When B<sub>2</sub>CS in I-42d is calculated with DFT (PBEsol), the calculated direct band gap is 1.179 eV.
When B19 WIr (biaxially strained by +1.6% in the (001) plane) is calculated with hybrid DFT (HSE06), the calculated band gap is 0.00 eV.
When MgSc<sub>2</sub>Pd<sub>3</sub> in P4/mmm (uniaxial strain ∥ [110]: +3.6%, transverse dimensions constant) is calculated with TPSS (remark: doubtful), the electronic DOS in a window of about ±0.2 eV centered on the Fermi energy is 0.507 states/eV per atom.
We ran BEEF-vdW on Sc<sub>6</sub>NiPd<sub>2</sub>Zn<sub>3</sub> in Cmmm and found that its formation enthalpy is -0.56 eV/atom.
When MgY<sub>2</sub>O<sub>4</sub> in Cmcm is calculated with DFT (r2SCAN), the formation enthalpy is -3.36 eV/atom.
When LiTaRuGe in F-43m is calculated with PBEsol+DMFT, the largest local d moment surviving at long times in the paramagnet is 0.000 μ_B and the largest instantaneous d-shell magnetic moment is 1.462 μ_B.
When Hf<sub>6</sub>Mo<sub>3</sub>TlIn<sub>2</sub> in Cmmm is calculated with DFT-LDA, the calculated band gap is 0.00 eV.
We ran SevenNet-l3i5 (machine-learned potential) on Ti<sub>4</sub>C<sub>2</sub>GeCd in P-6m2 and found that its lowest optical-branch frequency at the BZ center (negative for an imaginary mode) is 56.03 cm^-1.
When ordered Ru<sub>2</sub>NiAl<sub>0.5</sub>Ga<sub>2.5</sub> in I4mm is calculated with DFT (r2SCAN), the incompressibility is 204 GPa.
We ran vdW-DF on Mn5Os in Cmmm and found that its calculated band gap is 0.00 eV.
When Rh2Ni2Mg3In in Fmmm (+3% biaxial strain in the (100) plane) is calculated with r2SCAN+rVV10, the electronic DOS in a window of about ±0.2 eV centered on the Fermi energy is 0.258 states/eV per atom, the strain-induced change in total energy is 15.36 meV per atom and the average in-plane stress (σ<sub>xx</sub> + σ<sub>yy</sub>)/2 (tensile > 0) is 5.622 GPa.
When Ba<sub>2</sub>NbS<sub>2</sub>Se<sub>2</sub> in I4/mmm is calculated with DFT (PBEsol), the formation enthalpy is -1.67 eV/atom.